Computed values

r²SCAN+rVV10 gives BaRhGe [P4/nmm] a layer thickness between outermost nuclei of 5.59 Å, a layer strain when freed of 0.0 %, a layer spacing in the crystal of 9.68 Å and a shortest contact between layers of 4.96 Å.
r²SCAN+rVV10 gives zirconium ditelluride [P6_3mc] a layer thickness between outermost nuclei of 3.53 Å, a layer strain when freed of 0.2 %, a layer spacing in the crystal of 6.88 Å and a shortest contact between layers of 4.06 Å.